{"compound": "amorphous multicomponent oxide with In, Ga and Zn cations in a mole ratio of 1:3:2", "system": "In atom (bonded to 6 O; 3.14 Å from the defect) at interstitial H (charge -1; as H on metal; nearest metals Zn at 1.7 Å, Zn at 1.7 Å, Zn at 2.4 Å, Zn at 3.1 Å and In at 3.1 Å)", "method": "r2SCAN", "remark": "such values missed their lab check, which had only other elements; a learned potential made the glass; usually not the lowest form at this charge", "¹¹⁵In C_Q [MHz]": -209, "electric-field-gradient (EFG) asymmetry η": 0.56}
{"compound": "H/Si(001)-(2×1), H-covered everywhere but the reaction site", "system": "reaction Si3H8(g) → SiH(SiH3)2* + H* (dissociative adsorption) at the two atoms of one dimer (bare Ge and bare Ge), 2.36 nm² supercell", "method": "r²SCAN+rVV10", "remark": "not checked against measurements", "pre-reaction adsorption energy, negative when bound [eV]": -0.53, "reaction energy from separated reactants to product [eV]": -2.11}